Calculated properties

Compound, Space group, Theory, Result, expt.
AsF3, R3c, r²SCAN+D4, volumetric mass density 3.25 g cm⁻³; energy relative to competing phases 31 meV atom⁻¹, -
CaBePH, P3m1, r²SCAN+rVV10, volumetric mass density 2.51 g cm⁻³; energy relative to competing phases -101 meV atom⁻¹; cohesion energy 3.91 eV atom⁻¹, -
CoRe2O8, C2/m, r²SCAN+rVV10, volumetric mass density 5.95 g cm⁻³; energy relative to competing phases -31 meV atom⁻¹; cohesion energy 5.65 eV atom⁻¹, CoRe2O8 (phase not stated): density = 5.33 g/cm³
Cs2NaNiO4, P2_1/m, r²SCAN+rVV10, volumetric mass density 4.57 g cm⁻³; energy relative to competing phases 76 meV atom⁻¹; cohesion energy 3.64 eV atom⁻¹, -
Ni5Al3, R-3m, r²SCAN, volumetric mass density 6.85 g cm⁻³; energy relative to competing phases 34 meV atom⁻¹; cohesion energy 4.78 eV atom⁻¹; density of states at the Fermi level 0.57 per eV per atom, Ni5Al3 (Cmmm): density = 6.7 g/cm³
Sc4Zr2Ru2Al, Immm, r²SCAN, volumetric mass density 5.27 g cm⁻³; energy relative to competing phases 96 meV atom⁻¹; cohesion energy 5.23 eV atom⁻¹; density of states at the Fermi level 1.04 per eV per atom, -
kesterite-type Cu2ZnSnS4, -, r²SCAN+rVV10, volumetric mass density 4.66 g cm⁻³; energy relative to competing phases 4 meV atom⁻¹; cohesion energy 3.79 eV atom⁻¹, density = 4.6 g/cm³ (tetragonal)
Co2I3Cl, I4_1/acd, r²SCAN+rVV10, volumetric mass density 4.28 g cm⁻³; energy relative to competing phases 39 meV atom⁻¹; cohesion energy 3.03 eV atom⁻¹, -
TiNi3, R-3m, r²SCAN, volumetric mass density 8.16 g cm⁻³; cohesion energy 5.12 eV atom⁻¹; density of states at the Fermi level 0.24 per eV per atom, -
CaCd(SeO3)2, P2_1/c, r²SCAN, volumetric mass density 4.46 g cm⁻³; cohesion energy 4.04 eV atom⁻¹, -
Na3LaSb2, P-3m1, r²SCAN+rVV10, volumetric mass density 4.47 g cm⁻³; energy relative to competing phases 35 meV atom⁻¹; cohesion energy 3.05 eV atom⁻¹, -
Be2As2O7, P-3, r²SCAN+rVV10, volumetric mass density 3.11 g cm⁻³; energy relative to competing phases 110 meV atom⁻¹; cohesion energy 4.91 eV atom⁻¹, -
Na2ZnSnS4, I-4, r²SCAN, volumetric mass density 3.03 g cm⁻³; energy relative to competing phases 28 meV atom⁻¹; cohesion energy 3.33 eV atom⁻¹, -
KBS2O8, P1, r²SCAN, volumetric mass density 2.64 g cm⁻³; energy relative to competing phases 52 meV atom⁻¹; cohesion energy 4.69 eV atom⁻¹, -
FeCN2, P6_3/mmc, r²SCAN+rVV10, volumetric mass density 3.96 g cm⁻³; cohesion energy 5.55 eV atom⁻¹, -
NeTl2Ca3O4, R-3m, r²SCAN+rVV10, volumetric mass density 5.79 g cm⁻³; energy relative to competing phases 17 meV atom⁻¹; cohesion energy 4.45 eV atom⁻¹, -